r2SCAN predicts that migration of the carbon interstitial in ruthenia in P4₂/mnm (top of the minimum-energy path for diffusion along [001], 2 O in the first coordination shell of C) (remark: run without spin, though r2SCAN would give the crystal moments) has a shortest C-O interatomic distance of 1.29 Å and a C offset from the nearest ideal O position of 1.48 Å.